We ran DFT-PBEsol on ordered MgS0.6Se0.4 [R3m] and found that its CBM effective mass is 0.22 m_e. We ran DFT-PBE on Cd3ZnS3Se [R3m] (+2.4% biaxial strain in the (10-10) plane) and found that its strain-induced change in total energy is 7.102 meV per atom and its average in-plane stress (σxx + σyy)/2 (tensile > 0) is 1.963 GPa. We ran RPBE on Ru5Ir3Ag2 [Cmmm] and found that its DOS within ~0.2 eV of EF is 1.260 states/eV per atom, its near-EF spin polarization is -0.52 % and its largest atomic spin magnetic moment is 0.645 μ_B. We ran MACE-MPA-0 (machine-learned potential) on RuCo3Si4 [R3] and found that its mean atomic volume is 11.4 Å³/atom.